First-principles data

## HfF4(-111), ligand transfer F* + Si(CH3)4 → CH3* + SiF(CH3)3, which hands CH3 to a top Hf atom (originally bonded to 6 F), 1.78 nm² cell
HSE06-D3(BJ)//r2SCAN+rVV10 results
remark: not checked against measurements
adsorption energy before reaction (negative if bound): -0.47 eV
reaction energy (from the separated reactants to the separated products): 0.67 eV
reaction energy (from the separated reactants to the adsorbed products, before desorption): 0.12 eV
desorption energy of the gaseous product: 0.56 eV

## 4H-SiC [P63mc], C_Si–F_C complex, at the h site of Si and the k site of C, spin moment 1 μB in charge state +2 and 0 μB in charge state +1
r2SCAN results
remark: may be a broken-symmetry spin state; this method missed its lab check
transition level above valence band (+2/+1): 1.32 eV
transition level below conduction band (+2/+1): 1.28 eV

## dried a-SiO2 slab with a free OH coverage of 1.4 nm⁻² and strained Si exposed at the surface, C atom (in C2H6Al; bonded to 3 H and Al; one of 2 alike) of the adsorbed product of the step O-H* + AlMe3 → O-AlMe2* + CH4, adsorbed at a surface density of 0.69 × 10¹⁴ per cm²
PBEsol ΔSCF on r2SCAN+rVV10 geometries results
remark: not checked against measurements; one small patch, and a learned potential made the glass; the surface is metastable, as it has a lower form; the product may have lower forms
core-level C 1s binding-energy shift (relative to C bonded to 3 H and Al in gaseous AlMe3): -0.82 eV

## Zn2SnO4 (P4122):Ta_Zn 6.25%, 1.5×10²¹ cm⁻³, dopants: neutral and periodic, site neighbors: 6 O, lattice: undoped r2SCAN, site symmetry: 1, SOC: off
HSE06 on r2SCAN geometries results
remark: not checked against measurements
calculated mean energy of the majority-spin Ta d level in the gap (above the valence band edge): 3.66 eV
calculated bottom of the majority-spin Ta d level in the gap (above the valence band edge): 3.65 eV
calculated top of the majority-spin Ta d level in the gap (above the valence band edge): 3.67 eV
filling of the majority-spin Ta d level in the gap: 100 %
share on Ta of the majority-spin Ta d level in the gap: 74 %

## amorphous Ga2O3, O atom (bonded to 3 Ga at 1.86 to 1.88 Å), defect-free, quenched sample 6
r2SCAN results
remark: such values missed their lab check; a learned potential made the glass
quadrupole coupling C_Q of ¹⁷O: 6.76 MHz
field-gradient asymmetry η: 0.30

## heavily Ti-doped ZnO (P6₃mc) at a doping level of 5.9×10²⁰ cm⁻³ (1.39% of Zn replaced), periodic neutral impurities, r2SCAN lattice of the undoped host, spin-orbit coupling neglected
LAK on r2SCAN geometries results
remark: not checked against measurements
Fermi level above the conduction band edge (undoped host with as many electrons in jellium): 1.185 eV

## t-Hf0.25Zr0.75O2:Ga (P42/nmc) with 12.5% Ga on the cation sublattice and 3.12% charge-compensating V_O on the O sublattice, zero external stress, random alloy modelled by one Zr21Hf7Ga4O62 SQS
LDA results
remark: not checked against measurements; the tetragonal cell is distorted, and is tetragonal only on average
mean optical permittivity: 5.28

## Ru(10-10) with 1.1 F per nm² on its terrace, etch step *RuO2F + *F → RuO2F2(g) (the Ru is an adatom, and takes F from the terrace), 0.92 nm² cell
r2SCAN+rVV10 results
remark: not checked against measurements; r2SCAN+rVV10's magnetism here may be an artefact
desorption energy of the gaseous product (from its lowest adsorbed form found): 6.96 eV

## Ta2N [P-3m1], free-standing (10-10) nanofilm (thickness 0.71 nm), 8 atomic layers, symmetric Ta termination, as-cut d_12 = 0.89 Å to the subsurface Ta layer
r2SCAN results
remark: this method missed its lab check on elements' work functions; magnetic here, unlike the bulk, perhaps spuriously
work function: 4.20 eV

## the reaction MoCp2Cl2* + AlH2* → MoCp2Cl* + AlH2Cl* on Mo(110)
harmonic transition-state theory on optB88-vdW//rev-vdW-DF2 results
remark: the same calculation in rev-vdW-DF2 missed its lab check on barriers; an adsorbate's ring lies on the surface, and has nearly left its metal; the path may rise further; the barrier may be far too high, as the path may not begin at the reactant's lowest pose; only an estimate, as no saddle converged
log10 of the backward rate constant in s⁻¹ (300 °C, per site at unit coverages): -20.1

## AlSc [Pm-3m], Cu in solid solution, Δμ_i ≤ 0 and vacancy E_f ≥ 0 as the only bounds on the rich limits, no limits from other compounds
PBEsol on r2SCAN geometries results
remark: the same calculation in r2SCAN missed its lab check; this route is in doubt
equilibrium activation energy of diffusion by Al vacancies, from its most stable site (Sc-rich): 3.22 eV
equilibrium activation energy of diffusion by Al vacancies, from its most stable site (Al-rich): 4.68 eV

## La/Ta co-substituted Pca2₁ ZrO2 (La on 6.25% of cation sites, Ta on 6.25% of cation sites), on a (001) polar-phase template at +2% epitaxial strain, in its own energetically favored orientation, one Zr28La2Ta2O64 quasirandom configuration
LDA results
remark: not checked against measurements
shortest edge of the pseudocubic cell: 4.979 Å
middle edge of the pseudocubic cell: 5.153 Å
longest edge of the pseudocubic cell: 5.335 Å

## ZnInGaO4 [R3m], Co on In's site, ordered model, charge +1, 1 unpaired electron
HSE06 results
remark: its small supercell probably lowers the symmetry
on-site force constant of Co (softest direction): 20.3 eV/Å²
on-site force constant of Co (intermediate direction): 27.3 eV/Å²
on-site force constant of Co (stiffest direction): 27.3 eV/Å²

## GaSb (F-43m) with Sn on 1.56% of the Ga sites (2.7×10²⁰ cm⁻³), periodic array of neutral dopants, at the undoped r2SCAN+rVV10 lattice, no spin-orbit coupling
LAK on r2SCAN geometries results
remark: the same calculation in HSE06 missed its lab check
calculated change in the band gap (undoped host with as many electrons in jellium): -0.003 eV

## RuSi [Pm-3m], [111] tensile test at a constant confining pressure of 4 GPa, other stresses relaxed, stress and strain measured from the hydrostatically compressed state
RPBE results
true tensile stress (at 1% tensile strain): 1.95 GPa
true tensile stress (at 2.5% tensile strain): 4.88 GPa
true tensile stress (at 5% tensile strain): 9.19 GPa
true tensile stress (at 7.5% tensile strain): 12.7 GPa

## SiH2Cl2* dissociation into SiHCl2* and H* on Si-terminated Mo3Si(110) with 14.8 preadsorbed F atoms per nm², cell cross-section 1.35 nm^2
r2SCAN+rVV10//rev-vdW-DF2 results
remark: not checked against measurements; the surface itself rearranges; the layer rearranges into a lower form than its reference; it may split as it lands; the layer rearranges into a higher form than its reference, and a lower one may exist; the layer has a lower arrangement that the search missed; may include a further rebuilding of the surface
reaction energy (each species adsorbed separately): -0.41 eV

## C-site O near the boundary between SiO2 and polar-face 4H-SiC, Si-coordinated site (CN = 4) in 4H-SiC, d = 0.5 Å from interface 1, (0001) Si face in contact with SiO2
HSE06 results
remark: one site in one model; its depth differs with its charge; this method missed its lab check
effective correlation energy U (charge +1): 0.47 eV

## bare AlN(10-10), N atom (in C2H6N; bonded to 2 C, and to Al of the surface) of reacted ZrCp(NMe2)3 (split into C9H17N2Zr (on Al and N) and C2H6N (on Al)), coverage 0.59 per nm²
PBEsol ΔSCF on r2SCAN+rVV10 geometries results
remark: its lab check passed, but had no case like this; other products may be lower
core-level N 1s binding energy (from the vacuum level of the adsorbate-free surface, calibrated to one measured line): 402.53 eV
core-level N 1s binding-energy shift (relative to the substrate's own line): 1.17 eV

## La/W co-substituted Pca2₁ HfO2 (La on 6.25% of cation sites, W on 3.12% of cation sites), zero external stress, random alloy modelled by one Hf29La2WO64 SQS
PBEsol results
remark: not checked against measurements
Hill bulk modulus: 203 GPa
Hill shear modulus: 102 GPa

## SiO2 on Si0.75Ge0.25(001) strained to Si, Si dangling bond (backed by two Si and one Ge, a centre of the Pb family) with added Br near the interface, 0.9 Å into the Si0.75Ge0.25 from interface 1
r2SCAN results
remark: one site in one model; the site was built around H, so may be tight; a lower structure may be missing; not checked against measurements
binding energy (positive if bound) relative to a free Br atom (charge 0 before and after): 3.32 eV
binding energy (positive if bound) relative to a free Br atom (Fermi level at the VBM of Si0.75Ge0.25): 3.32 eV
binding energy (positive if bound) relative to a free Br atom (Fermi level at mid-gap of Si0.75Ge0.25): 3.32 eV
binding energy (positive if bound) relative to a free Br atom (Fermi level at the CBM of Si0.75Ge0.25): 3.09 eV

## monoclinic HfO2, Ti_Hf–N_i complex, spin-polarized, total moment 0 μB at charge state +1 and 1 μB at charge state 0, not the lowest-energy structure but a metastable one at charge state 0
HSE06 results
remark: one charge is never the lowest (negative U); such values missed their lab check
emission width at 0 K (electron capture at charge +1): 0.55 eV

## tetragonal SrTiO3 [I4/mcm], Os on Ti's site, charge +3, spin 1/2, about C1 symmetry, nucleus: Os with 6 O at 1.82 to 1.89 Å, part of the defect and with the most spin
r2SCAN on HSE06 geometries results
remark: transition-metal guests' couplings missed their lab check; some of the distortion may be the host's own; the orbital term is left out, and may be large; the isotropic part lacks core polarization; in a test radical the isotropic part was over 25% off the all-electron value
axial ¹⁸⁹Os hyperfine coupling b (A∥ = a + 2b): -65.9 MHz

## bare WC(0001), ending in W, ordered monolayer of the amine C12H27N (R-NH2 → RNH2*, R = dodecyl), 3.9 molecules per nm², 2 per cell
optB88-vdW on rev-vdW-DF2 geometries results
remark: this kind of calculation missed its lab check; such changes were mostly too negative; noisy by about 0.05 eV
change in work function on coating: -2.60 eV

## shorted FeCAP made of (001)-oriented Pca21 Hf0.5Zr0.5O2 and W(110) electrodes, 8 cation planes thick, ordered alloy, bcc W strained to fit the film, single domain, polarization counted from cubic fluorite, with Ga in place of all the outermost cations and 1/2 O removed for each outermost cation at its top interface, polarized away from the top interface
r2SCAN+rVV10 results
remark: the same calculation in HSE06 missed its lab check; an interface reacted
electron barrier (interface that the polarization points away from): 2.91 eV
electron barrier (interface that the polarization points toward): 2.04 eV
hole barrier (interface that the polarization points away from): 1.70 eV
hole barrier (interface that the polarization points toward): 2.58 eV